CaY3Pd4 [Im-3m] / r²SCAN / density: 7.12 g/cm³ / energy above competing phases: 28 meV/atom / cohesive energy: 4.69 eV/atom / states at Fermi level: 0.52 per eV per atom
Li2HfN2 [P-3m1] / PBEsol / density: 7.48 g/cm³
Cs2SrH2F2 [I4/mmm] / r2SCAN+rVV10 / density: 3.95 g/cm³ / energy above competing phases: 66 meV/atom / cohesive energy: 3.36 eV/atom
NaTi2O3 [P-3m1] / r²SCAN / density: 4.45 g/cm³ / energy above competing phases: 66 meV/atom / cohesive energy: 5.83 eV/atom / states at Fermi level: 0.12 per eV per atom
NaLiCrO4 [Cmcm] / r²SCAN / density: 2.88 g/cm³ / cohesive energy: 4.58 eV/atom
HfTe [P-6m2] / rev-vdW-DF2 / density: 10.94 g/cm³ / energy above competing phases: 10 meV/atom / states at Fermi level: 0.08 per eV per atom
Lu2IrH3 [Immm] / r2SCAN+rVV10 / density: 12.76 g/cm³ / cohesive energy: 4.72 eV/atom / states at Fermi level: 0.217 per eV per atom
HfOsBe2 [Amm2] / r²SCAN / density: 13.06 g/cm³ / cohesive energy: 5.94 eV/atom